Crystal  Symmetry  Case  Functional  Remark  top zone-centre optical mode [cm-1]
Ta5Zn  P-62m  -  r2SCAN meta-GGA  without LO-TO splitting  185
Ag3TaS2Te2  C2  -  HSE06 hybrid DFT  without LO-TO splitting  401
LuInV2O8  I-4  -  r2SCAN meta-GGA  without LO-TO splitting  836
Ti3AlC  Pm-3m  +2.25% uniaxial strain along [110], other dimensions held  DFT (PBEsol)  without LO-TO splitting  706
SrPbMg2O2S2  P3m1  -  rVV10  without LO-TO splitting  619
CsCuSe  Cmcm  +1.2% uniaxial strain along [100]  optPBE-vdW  without LO-TO splitting  311
YSn2N3  P-3m1  -  HSE06 hybrid DFT  without LO-TO splitting  527
CaCu2Sn2  C2/m  -0.5% uniaxial strain along [001]  MACE-MPA-0 (machine-learned potential)  without LO-TO splitting  197